Computed values

rVV10 gives a sheet of Ge2ZrF8 [C2/m] (1 layer) a formation enthalpy of -2.89 eV/atom.
PET-OMAD-S (machine-learned potential) predicts that Cd₂Al₈Sb₂AsP₅Se₂ [Pm] has a formation enthalpy of -0.43 eV/atom.
PET-OMAD-S (machine-learned potential) predicts that AgSn4 [Ccce] has a formation enthalpy of -0.01 eV/atom.
WC gives scandium germanide (ScGe₃) [P6₃/mmc] (remark: doubtful: it includes the strain energy of another functional's geometry) a formation enthalpy of -0.35 eV/atom.
HSE gives CdZn4S2Se3 [Imm2] a formation enthalpy of -0.87 eV/atom.
r2SCAN+D3(BJ) predicts that hafnium titanium tin sulfide (HfTiSnS₆) [Cm] has a formation enthalpy of -1.31 eV/atom.
HSE predicts that zirconium tantalum tungsten carbide (ZrTa₂WC₄) [R3m] (remark: doubtful: it includes the strain energy of another functional's geometry) has a formation enthalpy of -0.59 eV/atom.
r2SCAN+D3(BJ) gives hafnium telluride (Hf₃Te₂) [I4/mmm] a formation enthalpy of -0.71 eV/atom.
rVV10 gives a sheet of Zr2TiS4Se2 [Cm] (1 layer) a formation enthalpy of -1.38 eV/atom.
PET-MAD-S 1.6 (machine-learned potential) predicts that indium bismuth telluride (In₃BiTe₄) [I4/mmm] has a formation enthalpy of -0.35 eV/atom.
r²SCAN gives lanthanum zinc silicide (LaZn₃Si) [I4mm] a formation enthalpy of -0.50 eV/atom.
GGA-PBEsol predicts that the Zr-Ni-Zn compound ZrNi₃Zn₂ [P3̄m1] has a formation enthalpy of -0.34 eV/atom.
PET-MAD-S 1.6 (machine-learned potential) gives Sn₂GeN₄ [Imma] a formation enthalpy of 0.07 eV/atom.
GAM predicts that Pd₇ZnSb₂As₂ [I4/mmm] (remark: doubtful: it includes the strain energy of another functional's geometry) has a formation enthalpy of -0.22 eV/atom.
HSE gives barium platinum silicide (BaPtSi₃) [I4mm] (remark: doubtful: it includes the strain energy of another functional's geometry) a formation enthalpy of -0.66 eV/atom.
HSE06+D3(BJ) gives tantalum tin sulfide (TaSn₃S₈) [C2/m] (remark: doubtful: it includes the strain energy of another functional's geometry) a formation enthalpy of -0.72 eV/atom.